Calculated properties

PBEsol gives Cs2Rb3LiF6 in C2 a formation energy of -2.61 eV/atom.
PBEsol predicts that CdSiN2 in I-42d (+2.4% biaxial strain in the (001) plane) has a strain energy of 8.224 meV/atom and a ⟨σ∥⟩ (tension positive) of 4.608 GPa.
r2SCAN gives α-Sn (+0.8% uniaxial strain along [001]) a mass per unit volume of 5.550 g cm⁻³, an average nearest-neighbour interatomic distance of 2.847 Å, a minimum distance from Sn to its nearest neighbors of 2.847 Å, a distance from tin to the furthest atom in its first coordination sphere of 2.847 Å and a mean strain normal to the load axis of -0.261 %. In experiments on unstrained Sn (α (grey tin), cubic, Fd-3m), the density is 5769 kg/m³.
r2SCAN+D3(BJ)-ATM predicts that 2H-TaS2 (+3% uniaxial strain along [11-20], other dimensions held) has an electronic DOS in a window of about ±0.2 eV centered on the Fermi energy of 0.796 states/eV per atom, a strain energy of 10.87 meV/atom and an applied uniaxial stress (σ > 0 for tension) of 5.764 GPa.
PBEsol gives Al3PdSr3Ge2 in P-62m (on the lattice of Ca3PdAl3Ge2) (remark: doubtful) an electronic DOS in a window of about ±0.2 eV centered on the Fermi energy of 0.395 states/eV per atom.
PBEsol predicts that Pd2ZrLaSb2 in P-3m1 has an elastic stiffness coefficient c44 of 39.80 GPa, an orientationally averaged unscreened plasma frequency of 2.805 eV, a ħω_p,ab of 2.823 eV, a ħω_p,c of 2.768 eV, a directionally averaged resistivity–mean free path product of 22.70 10⁻¹⁶ Ω m² and a basal-plane ρλ of 24.67 10⁻¹⁶ Ω m².
r2SCAN+SOC predicts that SnCdCu2SeTe3 in Cm has a calculated energy band gap of 0.00 eV.
WC+SOC gives In2AuPd in P4/mmm a calculated energy band gap of 0.00 eV.